A random solid solution of Zr0.625Ce0.375O2 (P4_2/nmc, tetragonal) was studied in HSE06, where its computed E_gap with SO coupling equals 3.59 eV. the Pd5MgSc4 (1 1 0) surface (P4/mmm, tetragonal) (Pd5MgSc4-terminated, with Pd5MgSc4 beneath) was studied in r²SCAN, where its outward shift δz of outer Pd atoms with respect to mid-slab equals -0.23 Å, its outward shift δz of outer Sc atoms with respect to mid-slab equals 0.02 Å and its outward shift δz of outer Mg atoms with respect to mid-slab equals 0.00 Å. Within r²SCAN, an isolated V impurity in MAX-phase GaTa2C (remark: it replaces Ta) is found to have a heat of solution ΔH_sol at the solubility limit of 0.21 eV and a relaxation volume ΔV_rel of -1.6 Å³ per solute atom. The (01-12) surface of Y2Co7 (R-3m) (ending in Y over 2 Co) was studied in r²SCAN, where its vacuum work function equals 3.4 eV. the Ni8Fe (3 0 1) surface (I4/mmm, tetragonal) (Ni8Fe-terminated, with Ni8Fe beneath) was studied in r²SCAN, where its tensile surface stress τ averaged over in-plane directions equals 2.3 N/m. Nb replacing Mo (Nb(Mo)) in MoIn6O12 (R-3, rhombohedral) was studied in DD-RSH-CAM, where its charge-state transition level (+/-) referenced to the VBM equals 1.87 eV and its charge-state transition level (+/-) under the CBM equals 2.64 eV. the B11 AgTi (1 0 0) surface (AgTi-terminated, with AgTi beneath) was studied in r²SCAN, where its vacuum work function equals 3.6 eV. Within HSE06, the (010) surface of RbSbBrF3 (P-1) (ending in F over Rb, from the bulk band edges) is found to have an IP of 6.9 eV.